DFT results

HSE06 on r²SCAN geometries predicts that a Ga atom (with a share of the trapped electrons; neighbours O at 1.84, 1.88 and 1.91 Å; nearest metal In at 2.62 Å; 2.62 Å from the defect) at an O vacancy holding one H (charge -1; as H on metal; the missing O was bonded to 3 Ga; nearest metals Ga at 1.8 Å, Ga at 1.8 Å, Ga at 2.6 Å, Ga at 3.4 Å and Ga at 3.5 Å) in amorphous In-Ga mixed oxide with a molar In-to-Ga ratio of 1:5 (remark: such values missed their lab check; a learned potential made the glass; metals trap two of the electrons, and in HSE06 such forms are almost never as stable as charge +1; includes a lasting rearrangement of the glass; the sign means little, as η is near 1) has a NQCC C_Q for Ga-71 of 15.4 MHz and a ηQ of 0.94.

r2SCAN predicts that a Ga atom (with a share of the trapped electrons; neighbours O at 1.84, 1.91 and 1.94 Å; nearest metal Ga at 2.40 Å; 3.2 Å from the defect) at interstitial H (charge -1; as a hydroxyl; nearest metals Ga at 2.5 Å, Ga at 2.8 Å, Ga at 2.8 Å, Ga at 2.8 Å and Zn at 3.2 Å) in amorphous Ga-Zn mixed oxide with a molar Ga-to-Zn ratio of 5:1 (remark: such values missed their lab check; a learned potential made the glass; metals trap two of the electrons) has a NQCC C_Q for Ga-71 of -23.2 MHz and a ηQ of 0.25.

r2SCAN predicts that a Ga atom (bonded to 4 O; 3.74 Å from the defect) at an O vacancy (charge +2; the missing O was bonded to 2 Ga and 1 Zn; nearest metals Ga at 1.9 Å, Ga at 2.0 Å, Zn at 2.0 Å, Zn at 3.2 Å and Ga at 3.3 Å) in amorphous Ga-Zn oxide (Ga:Zn = 2:1) (remark: such values missed their lab check; a learned potential made the glass; includes a lasting rearrangement of the glass) has a NQCC C_Q for Ga-71 of 12.1 MHz and a ηQ of 0.81.

HSE06 on r²SCAN geometries gives a Ga atom (neighbours O at 1.82, 1.90, 1.98 and 2.25 Å; H at 1.67 Å; nearest metal Zn at 2.87 Å; 1.67 Å from the defect) at an O vacancy holding two H (charge 0; as two H on metals; the missing O was bonded to 2 Ga and 1 Zn; nearest metals Ga at 1.8 Å, Zn at 2.0 Å, Zn at 3.0 Å, Zn at 3.1 Å and Ga at 3.2 Å) in amorphous Ga-Zn oxide (Ga:Zn = 1:1) (remark: such values missed their lab check; a learned potential made the glass; includes a lasting rearrangement of the glass) a NQCC C_Q for Ga-71 of -16.7 MHz and a ηQ of 0.56.

LAK on r²SCAN geometries predicts that a Ga atom (bonded to 4 O; 3.94 Å from the defect) at an O vacancy (charge +2; the missing O was bonded to 3 Ga; nearest metals Ga at 1.6 Å, Ga at 2.0 Å, Ga at 2.1 Å, Ga at 3.6 Å and Ga at 3.6 Å) in amorphous form of Ga2O3 (remark: such values missed their lab check; a learned potential made the glass; includes a lasting rearrangement of the glass; the sign means little, as η is near 1) has a NQCC C_Q for Ga-71 of 14.4 MHz.

r2SCAN gives a Ga atom (bonded to 5 O at 1.85 to 2.05 Å) in amorphous In-Ga mixed oxide with a molar In-to-Ga ratio of 1:2 (undefected host, quenched structure no. 3) (remark: such values missed their lab check; a learned potential made the glass) a NQCC C_Q for Ga-71 of 25.9 MHz and a ηQ of 0.28.